Computed values

Calculations on monoclinic CsCuSe4 (space group P21) with DFT (r2SCAN) yield a formation energy ΔE_cp relative to the most competing phases of 7 meV/atom.
With r2SCAN+rVV10, we obtain for rhombohedral Cr5O9Cl6 (space group R3) a formation energy ΔE_cp relative to the most competing phases of 83 meV/atom.
Calculations on monoclinic Li3V2O5 (space group P21/m) with r2SCAN+U yield a formation energy ΔE_cp relative to the most competing phases of 14 meV/atom.
Calculations on triclinic NaMnSbO3 (space group P-1) with r2SCAN+U yield a formation energy ΔE_cp relative to the most competing phases of 76 meV/atom.